Calculated properties

Calculations on a neutral V_N center (site 8 of 8) in ordered Sc0.25In0.375Ga0.375N [Cm, #8] (32-atom cell, from the pure elements) with r²SCAN+rVV10 (remark: doubtful: it includes the strain energy of another functional's geometry) yield a formation energy of 2.94 eV.
With DFT (PBEsol), we obtain for a neutral V_Au center (14-fold site) in Au6CaGe2 [P4/mmm, #123] (36-atom cell) a density of electronic states g(E) within roughly 0.4 eV on either side of the Fermi level of 0.330 states/eV per atom.